Compound; Space group; Case; Functional; Remark; Result
VN; P-6m2; Cd impurity, chemical potentials bounded by the elemental phases or spontaneous vacancy formation, competing compounds not considered; r²SCAN; "this method missed its lab check; a structure wasn't relaxed in its final electronic state; this route is in doubt"; "equilibrium activation energy of diffusion by V vacancies, from its most stable site (V-rich) 6.49 eV; equilibrium activation energy of diffusion by N vacancies, from its most stable site (V-rich) 7.18 eV; equilibrium activation energy of diffusion by V vacancies, from its most stable site (N-rich) 3.78 eV; equilibrium activation energy of diffusion by N vacancies, from its most stable site (N-rich) 15.31 eV"
V₂N; P-31m; Ca impurity, chemical potentials bounded by the elemental phases or spontaneous vacancy formation, competing compounds not considered; RPBE on r²SCAN geometries; the same calculation in r2SCAN missed its lab check; "equilibrium activation energy of diffusion by V vacancies, from its most stable site (V-rich) 4.56 eV; equilibrium activation energy of diffusion by V vacancies, from its most stable site (N-rich) 3.29 eV"